Compound  Symmetry  Case  Theory  Remark  Result
B19 TiPd  Pmma  Au substituting for Pd, 1 in 16  BEEF-vdW  -  density of states within about 0.4 eV of the Fermi level 1.308 states/eV per atom
Cs3KAu2P2  Pm, no. 6  -  PET-MAD-S 1.6 (machine-learned potential)  -  volume 33.5 Å³/atom
RaHfO3  Pm-3m  neutral Ra vacancy, 35-atom cell, from the pure elements  rMS-RPBEl  doubtful: it includes the strain energy of another functional's geometry  formation energy 8.09 eV
GaAl2N3  P31m, no. 157  (10-10)-oriented surface, 14.1 Å thick film  r²SCAN  -  surface energy 2.26 J/m2
SnGe6Si9  Pm  -  LDA  -  calculated gap between filled and empty levels 0.000 eV
ZnHg2Se3  Cm  -  PBEsol  -  lattice constant a 7.331 Å; lattice constant b 12.64 Å; lattice constant c 4.201 Å; density 7.320 g/cm³; mean distance to the nearest neighbour 2.517 Å; mean distance from Zn to its 4 nearest neighbours 2.459 Å
Mg3MoN3  Cmcm, no. 63  germanium substitutional on nitrogen (site 2 of 2), sublattice concentration 1/12  HSE06  -  calculated gap between filled and empty levels 0.000 eV
Ru4Bi7Pb  Cm, no. 8  -  HISS  -  calculated band gap 0.00 eV
CoNiAgAl3  I4/mmm, no. 139  -  HISS  -  volume 13.0 Å³/atom
MnFe2C  P2_1/c, no. 14  -  PBEsol  -  magnetic moment 0.06 μB/atom
Au6CuIn2  P42/mnm  (001) surface, 6.0 Å film  HISS  doubtful: it includes the strain energy of another functional's geometry  surface energy 1.05 J/m2
PtPdIn  C2/m  (010) surface, 6.2 Å film  HSE06  -  calculated band gap 0.00 eV